First-principles data

H-passivated Si(111) (initially one H per top-layer Si) with HF added at a coverage of 1.7 nm⁻², recoil ejection of SiHF2 from the surface, kick along the outward normal to the group SiHF2 as a whole, which has 1 Si-Si bond to the surface and whose Si lies 0.65 Å below the highest atom, 1.15 nm² cell at 0 K by HSE06 on r2SCAN geometries (remark: the same calculation in r2SCAN missed its lab check on differences between elements' cohesive energies) -> frozen-fragment dissociation energy for loss of neutral SiHF<sub>2</sub> 2.96 eV
initially bare monoclinic HfO2(-111), then modified (O replaced by 2 Br: 0.8 per nm²), recoil ejection of Br from the surface, kick along the outward normal to the Br atom, which has 2 Br-Hf bonds to the surface and lies 0.20 Å below the highest atom, 1.31 nm² cell at 0 K by PBEsol on r2SCAN geometries (remark: not checked against measurements) -> neutral Br removal energy at frozen geometry 5.21 eV
rearranged form of amorphous SiO2 with F, recoil ejection of O from the surface, kick along the outward normal to the O atom, which has 2 O-Si bonds to the surface and lies 0.80 Å below the highest atom, 1.45 nm² cell at 0 K by r2SCAN+rVV10 on r2SCAN geometries (remark: not checked against measurements; a learned potential made the glass) -> neutral O removal energy at frozen geometry 9.51 eV
Si0.5Ge0.5(100)-(2×1), with one H on each dimer atom, then modified (added HF: 2.4 per nm²), recoil ejection of SiF3 from the surface, kick along the outward normal to the group SiF3 as a whole, which has 1 Si-Ge bond to the surface and whose Si lies 1.01 Å below the highest atom, 1.22 nm² cell at 0 K by PBEsol on r2SCAN geometries (remark: not checked against measurements) -> frozen-fragment dissociation energy for loss of neutral SiF<sub>3</sub> 3.00 eV